Calculated properties

| Crystal | Symmetry | System | Theory | Remark | Result |
|---|---|---|---|---|---|
| palladium vanadium sulfide (Pd3V2S8) | P-3m1 | - | TASK | doubtful | hole mass (harmonic mean over directions) 1.177 m_e |
| Li2BaSiO4 (lithium barium orthosilicate) | I-42m | under biaxial strain of -2% in the (100) plane | PET-OMat-S (machine-learned potential) | - | energy relative to the unstrained cell 3.636 meV/atom; mean in-plane stress, positive in tension -2.456 GPa |
| TiPdPb | F-43m | - | DFT-LDA | - | elastic constant C44 51.05 GPa; Poisson's ratio (Hill average) 0.350; longitudinal speed of sound in a polycrystal 4.329 km/s; transverse speed of sound in a polycrystal 2.079 km/s; elastic Debye temperature 258.5 K |
| Co-Pt-Mn compound Co2PtMn | Pmmm | - | r2SCAN meta-GGA | - | net moment 0.00 μB per atom |
| molybdenum ruthenium telluride (Mo2RuTe4) | P-1 | - | PET-OMat-S (machine-learned potential) | - | shear modulus (Hill average) 23.62 GPa; Young's modulus (Hill average) 59.20 GPa; Poisson's ratio (Hill average) 0.253; longitudinal speed of sound in a polycrystal 3.109 km/s; transverse speed of sound in a polycrystal 1.787 km/s; elastic Debye temperature 200.1 K |
| magnesium cadmium zinc sulfide (Mg2CdZnS4) | P3m1 | P3m1 ordering, 10% unlike pairs | GGA-PBEsol | - | energy of formation -1.05 eV per atom |
| calcium gold silicide (CaAu5Si2) | Immm | +1% axial strain in the [010] direction | r2SCAN meta-GGA | - | volume 19.1 Å³ per atom |
| CaS2O5 | C2/c | - | GGA-PBEsol | - | mean electron mass 3.40 electron masses |
| Ca-La-Al-Sn compound CaLaAlSn | Amm2 | - | SG4 | - | energy of formation -0.57 eV per atom |
| Fe-Al-Sn compound Fe3Al2Sn | P-3m1 | - | HSE06 hybrid DFT | doubtful: it includes the strain energy of another functional's geometry | energy of formation 0.26 eV per atom |
| CuGa2Te4 | I-42m | started as I-42m | HSE06 hybrid DFT | - | theoretical band gap 0.00 eV |
| zirconium titanium platinum selenide (Zr2TiPtSe8) | P2/m | under 2 GPa | r2SCAN+rVV10 | doubtful: the average over energy may be far from the value at the Fermi level itself, and can even change the other way | density of states within about 0.4 eV of the Fermi level 0.180 states/eV per atom |
| Hf2Ir2Co2InSi | P-4m2 | - | PET-OMat-S (machine-learned potential) | - | volume 15.8 Å³ per atom |
| C7H10Se5 | P1 | - | r2SCAN+rVV10 | - | volume 12.9 Å³ per atom |
| YLuH2O2S2 | Pm | under biaxial strain of -1.2% in the (001) plane | r2SCAN meta-GGA | - | lattice constant a 5.342 Å; lattice constant b 3.831 Å; lattice constant c 6.309 Å; density 5.059 g/cm³; mean distance to the nearest neighbour 1.732 Å; shortest distance from O to its first shell of neighbours 0.972 Å |
| MgIn2GeN4 | I-42m | - | PET-OMat-S (machine-learned potential) | - | lowest optical phonon at the zone centre (negative if imaginary) 133.1 cm⁻¹ |